DFT results

Compound & Case & Theory & Remark & N(film)–Pd(electrode) contacts per unit interface area [per nm²] & Shortest N(film)–Pd(electrode) distance [angstrom] & Mean interfacial bond length between film N and electrode Pd [angstrom] & Sc(film)–Pd(electrode) contacts per unit interface area [per nm²] & Shortest Sc(film)–Pd(electrode) distance [angstrom] & Mean interfacial bond length between film Sc and electrode Pd [angstrom] \\
\hline
wurtzite Al$_{0.67}$Sc$_{0.33}$N(0001) capacitor with short-circuited Pd(111) electrodes & 8 cation planes thick, ordered alloy with zigzag chains of the rarer cation, fcc Pd strained to fit the film, abrupt single-domain model, at the interface that the polarization points away from & r2SCAN+rVV10 & not checked against measurements & 10.9 & 2.07 & 2.11 & 14.5 & 2.65 & 3.33 \\